DFT results

AlSc3Te6 in No. 148; CAM-B3LYP (remark: doubtful: it includes the strain energy of another functional's geometry); energy of mixing from Sc2Te3 and Al2Te3 in the R-3 structure 32.15 meV/atom